DFT results

r²SCAN predicts that Cu₂CdSe₆ (P2₁/c) has a crystallographic density Dx of 6.24 g/cm³, an energy above the lowest-energy combination of other phases of 32 meV per atom, a cohesion energy of 2.90 eV atom⁻¹ and a density of states at the Fermi level of 0.42 per eV per atom.

r²SCAN gives K₂RhO₃ (Cmcm) a ΔEf of -1.18 eV atom⁻¹.

r²SCAN gives KNpO3 (Pm-3m) a crystallographic density Dx of 6.87 g/cm³ and a cohesion energy of 5.72 eV atom⁻¹.

r2SCAN+U+rVV10 predicts that TlVI₄ (P-1) (remark: the magnetic order is undecided) has a highest magnetic moment on any atom of 2.03 Bohr magnetons, a saturation magnetisation μ_0M_s of 0.11 T and an energy gain of the FM state over the most stable alternative spin configuration of 0.0 meV per magnetic atom.

r2SCAN+U predicts that HgCr₂O₇ (R-3c) has a ΔEf of -1.35 eV atom⁻¹.

r²SCAN gives RbPaS₃ (I4/mcm) a crystallographic density Dx of 4.74 g/cm³ and a cohesion energy of 4.99 eV atom⁻¹.

r²SCAN gives Ru₃AlSn₂ (P-3m1) a Ru d-band mismatch vs. Pd (occupied states) of 0.31 eV.

GGA-PBE gives NaTlCr₂O₄ (C2/m) a crystallographic density Dx of 6.60 g/cm³, an energy above the lowest-energy combination of other phases of 173 meV per atom and a cohesion energy of 4.52 eV atom⁻¹.

r2SCAN+rVV10 predicts that NaInCl₂F₂ (P2/c) has a bulk modulus B of 36 GPa.

r²SCAN gives La₄ZrSb₅ (I4/m) a crystallographic density Dx of 6.35 g/cm³, an energy above the lowest-energy combination of other phases of 63 meV per atom, a cohesion energy of 4.74 eV atom⁻¹ and a density of states at the Fermi level of 0.29 per eV per atom.

G₀W₀@r2SCAN, before the exciton predicts that RbLu₂ScO₅ (R3m) has a theoretical QP gap Eg (G₀W₀, no e–h interaction) of 5.73 eV.

r²SCAN predicts that ZrTiAl₂ (P4/mmm) (remark: the magnetic order is undecided) has a net spin moment of 0.04 μ_B/atom.

r2SCAN+U gives Fe₂Rh₂O₅F₃ (Amm2) a highest magnetic moment on any atom of 3.84 Bohr magnetons, a saturation magnetisation μ_0M_s of 0.07 T, an abs((N_↑ − N_↓)/(N_↑ + N_↓)) at EF of 42 % and an energy gain of the FM state over the most stable alternative spin configuration of -15.8 meV per magnetic atom.

r²SCAN predicts that Rh₂NbGa (Fm-3m) has a net spin moment of 0.28 μ_B/atom.

r²SCAN gives Ta₄PbAs₃ (Pmm2) a ΔEf of -0.23 eV atom⁻¹.

PBEsol against the same mixture gives ZrTa₂B₆ (P6₃/mmc) (compare: mixture) a formation energy with respect to competing phases (PBEsol) of 12 meV per atom.

r²SCAN predicts that Ti2CuAl5 (P4/mmm) (remark: metallic, and in good metals electrons carry most of the heat) has a carrier thermal conductivity at 300 K according to the Wiedemann–Franz law of 87.00 W/mK, a Debye velocity vD of 5.17 km s⁻¹, a highest acoustic velocity v_max over all propagation directions of 7.83 km s⁻¹, a minimum acoustic velocity v_min over all propagation directions of 4.40 km s⁻¹, an acoustic impedance Z (polycrystal) of 31.4 MRayl and an amorphous limit of the lattice thermal conductivity at 300 K from the Cahill model of 1.24 W/mK.

r2SCAN+rVV10 predicts that 3R-zinc indium sulfide has a crystallographic density Dx of 4.42 g/cm³, an energy above the lowest-energy combination of other phases of 79 meV per atom and a cohesion energy of 3.51 eV atom⁻¹. In the lab, it shows a density of 4.42 g/cm³ ((III)a layered polytype).

GGA-PBEsol gives U2PtC2 (I4/mmm) an atomic volume of 15.0 Å3/atom.

GGA-PBE gives BaYb2F8 (C2/m) an atomic volume of 14.2 Å3/atom.

r2SCAN+U gives EuRhGa₂ (Cmcm) an E(trivalent) − E(divalent) of 0.43 eV per ion and a volume reduction of the trivalent state relative to the divalent state of 9.0 %.

HSE06 gives Li2AuBr3 (R-3m) a theoretical bandgap energy of 4.10 eV.

r2SCAN+rVV10 gives Cs₂BaGe₄ (I4/mcm) a crystallographic density Dx of 4.42 g/cm³, an energy above the lowest-energy combination of other phases of 147 meV per atom and a cohesion energy of 3.19 eV atom⁻¹.

r²SCAN predicts that LiBSe₂ (I-42d) has a theoretical bandgap energy of 2.43 eV.

HSE06 gives BiHgOS (C2/m) a theoretical smallest valence-to-conduction band separation at the same k-point of 2.48 eV.

an optimally tuned hybrid with spin-orbit coupling gives Ag₂HgS₂ (C2/m) a theoretical bandgap energy of 2.01 eV.

r2SCAN+U gives Ca₂Fe₃O₇ (C2/m) a crystallographic density Dx of 4.65 g/cm³, an energy above the lowest-energy combination of other phases of 59 meV per atom and a density of states at the Fermi level of 0.07 per eV per atom.

r2SCAN+U gives UO2Cl2 (Pnma) a crystallographic density Dx of 5.23 g/cm³. When it is measured, the density is 5.4 g/cm³.

an optimally tuned hybrid with spin-orbit coupling gives Pb₂ZnWO₆ (lead zinc tungstate) (Pmn2₁) a theoretical bandgap energy of 3.84 eV.

r²SCAN gives Cs3NiCoO5 (P3m1) a theoretical bandgap energy of 1.10 eV.

HSE06 gives KBi₂CuS₄ (Cmc2₁) a theoretical smallest valence-to-conduction band separation at the same k-point of 1.42 eV.

r²SCAN gives wurtz-kesterite Li₂ZnSnSe₄ a crystallographic density Dx of 4.29 g/cm³, an energy above the lowest-energy combination of other phases of -16 meV per atom and a cohesion energy of 3.20 eV atom⁻¹. In the lab, Li2ZnSnSe4 (Pc) shows a density of 4.362 g/cm³ (monoclinic, calculated from X-ray cell).